{"compound": "Ru(0001), with a quarter layer of O in hcp hollows (2×2)", "system": "surface Ru atom (bonded to H and 9 Ru; 1.2 Å below the adsorbate-free surface's top heavy atom; one of 2 alike) beside intact adsorbed ZrCp(NMe2)3, coverage 0.99 per nm²", "method": "r2SCAN+rVV10", "d_Ru-H [Å]": 1.94, "shortest Ru–Ru bond length [Å]": 2.56, "maximum bond distance r_max(Ru–Ru) [Å]": 2.71}
{"compound": "clean (110)-oriented RuAl surface", "system": "surface Ru atom (bonded to H, 6 Al and 4 Ru; level with the adsorbate-free surface's top heavy atom) beside reacted dicobalt hexacarbonyl tert-butylacetylene (split into C10H9Co2O4 (on Al and Ru), 2 × CO (on Ru) and H (on Ru)), 1.00 nm⁻² coverage", "method": "r2SCAN+rVV10", "remark": "other products may be lower", "d_Ru-H [Å]": 1.80, "shortest Ru–Al bond length [Å]": 2.56, "largest bond length d(Ru–Al) [Å]": 2.61, "shortest Ru–Ru bond length [Å]": 2.98, "maximum bond distance r_max(Ru–Ru) [Å]": 3.01}